compound & symmetry & case & theory & remark & result \\
\hline
MgHf3Ir2NiIn2 & Amm2 & - & DFT-r2SCAN & - & Debye temperature from elastic constants 275.1 K \\
Y4AuZn & P4/mmm & ε_biax = +1.2% in the (001) plane & MACE-MPA-0 (machine-learned potential) & - & atomic volume 27.2 A^3/atom \\
La2LuScGa4 & P4/mmm & - & PET-OMAD-S (machine-learned potential) & - & modulus of rigidity (Hill average) 16.43 GPa; Young's modulus (Voigt–Reuss–Hill average) 45.51 GPa; stiffness matrix element C11 110.7 GPa; stiffness matrix element C12 21.20 GPa; stiffness matrix element C13 61.36 GPa; stiffness matrix element C33 87.79 GPa \\
LaSb (lanthanum antimonide) & P4/mmm & - & DFT-r2SCAN & - & ρ 7.099 g/cm3; mean nearest-neighbor separation 3.437 Å; cell parameter a 4.205 Å; lattice parameter c 3.448 Å; minimum distance from La to any other atom 3.437 Å \\
In2CN2O2 & P63/mmc & - & MACE-MPA-0 (machine-learned potential) & without LO-TO splitting & ω_max(Γ) 2166 cm⁻¹ \\
Rh2CoNiAl4 & R-3m & same cell size and shape as Rh2CoPtAl4 & DFT-r2SCAN & - & net spin moment 0.21 μ_B/atom \\
In2GeF6 & C2/m & on the lattice of In2TiF6 & DFT-HSE06 & - & photon energy at which the absorption coefficient reaches 10 μm⁻¹ 3.693 eV; reflectivity R(λ = 589 nm) 10.40 %; refractive index at a wavelength of 589 nm 1.952; imaginary refractive index (589 nm) 0.000; refractive index at a wavelength of 193 nm 1.254; imaginary refractive index (193 nm) 0.778 \\
La3AsS3 & P21/m & -1.6% [001] uniaxial strain & SCAN0 & - & calculated bandgap energy 1.66 eV \\